First-principles data

DFT-PBEsol gives P substituting for Se in a sheet of PtTa2S4Se2 (1 in 10) (remark: doubtful) an electron work function of 5.2 eV.
hybrid DFT (HSE06) gives MgPdSr(100) surface (space group Pnma) (11.3 Å thick) an electron work function of 3.6 eV.
DFT-PBEsol predicts that Al2Sc3Zn(110) surface (space group P4/mmm) (9.3 Å thick) (remark: doubtful: the cells may differ in a second way, such as a distortion that only some of them made, so their differences needn't come from the stated change) has an electron work function of 3.8 eV.
r2SCAN+SOC gives C3PZr4(11-20) surface (space group R-3m) (6.7 Å thick) an electron work function of 3.3 eV.
HISS predicts that Fe3MnNi3Pt(100) surface (space group Imm2) (8.9 Å thick) has an electron work function of 4.1 eV.
DFT (r2SCAN) predicts that Al2NiTi(001) surface (space group Cmcm) (9.4 Å thick) has an electron work function of 4.0 eV.
hybrid DFT (HSE06) gives a (100) thin film of InPd7 (slab thickness of about 8 Å) an electron work function of 4.9 eV.
DFT (LDA) predicts that a (10-10) film of Hf2ZnC (about 8 Å thick (on the ordered crystal's own axes)) has an electron work function of 3.5 eV.
HISS gives AgBiSn(100) surface (space group I4mm) (6.7 Å thick) an electron work function of 4.2 eV.
DFT (r2SCAN) predicts that Co5Mn(101) surface (space group P4/mmm) (4.7 Å thick) has an electron work function of 4.5 eV.
DFT (LDA) predicts that Nb5Se4(001) surface (space group I4/m) (6.8 Å thick) has an electron work function of 4.3 eV.
DFT-PBEsol predicts that B2 CaPd(110) surface (7.4 Å thick) has an electron work function of 3.3 eV.